Computed values

the Pt(111)/w-Al0.67Sc0.33N(0001)/Pt(111) capacitor in short circuit (8 cation planes thick, ordered alloy with zigzag chains of the rarer cation, fcc Pt strained to fit the film, single domain, with 1/3 O added for each outermost cation at its top interface, polarized away from the top interface, at the interface that the polarization points toward) was studied in r2SCAN+rVV10 (remark: not checked against measurements; an interface reacted), where its number of contacts from film Al to electrode Pt, normalized by interface area equals 7.2 per nm², its shortest Al(film)–Pt(electrode) distance equals 2.52 Å, its average length of interfacial contacts between Al atoms of the film and Pt atoms of the electrode equals 2.53 Å, its number of contacts from film Sc to electrode Pt, normalized by interface area equals 14.5 per nm², its shortest Sc(film)–Pt(electrode) distance equals 2.68 Å and its average length of interfacial contacts between Sc atoms of the film and Pt atoms of the electrode equals 3.12 Å.